{"formula": "OH-terminated monoclinic HfO2(-111) (2.3 terminal and 2.3 bridging OH nm⁻²)", "case": "tricarbonyl(trimethylenemethane)ruthenium adsorbed, 1.31 nm² periodic slab model", "xc": "r2SCAN+rVV10", "nearest-neighbour distance from the molecule's O to surface Hf [Å]": 2.55, "net charge of the adsorbed molecule by Bader charge analysis [e]": -0.01}
{"formula": "clean TiN(100) surface", "case": "reaction 2 C2H5S* → C4H10S* + S* at a full inhibitor layer of ethanethiol (bound by EtSH → C2H5S* + ½ H2; 5.0 per nm²), 1.78 nm² periodic slab model", "xc": "transition-state theory on r2SCAN+rVV10", "remark": "this method missed its lab check on layers' densities and losses; other bonds change too; the products may lie far above their lowest places; with estimated vibrations", "log10(k_−1/s⁻¹) for the reverse step at 250 °C": -0.1}